First-principles data

According to G0W0@ωB97X-D3(BJ)//ωB97X-D3(BJ), gaseous tBuI (name: tert-butyl iodide) (remark: not checked against measurements) has a negative of the energy of occupied level 9 relative to vacuum, counted from the highest, degenerate levels grouped of 21.0 eV, a negative of the energy of occupied level 10 relative to vacuum, counted from the highest, degenerate levels grouped of 22.8 eV and a negative of the energy of occupied level 11 relative to vacuum, counted from the highest, degenerate levels grouped of 26.1 eV.